Simulation summary

Crystal; Symmetry; Method; Energy relative to the P-3m1 order with 25% unlike pairs [meV/atom]
NbMoN2; Pmma; PET-OMAD-S (machine-learned potential); -13.88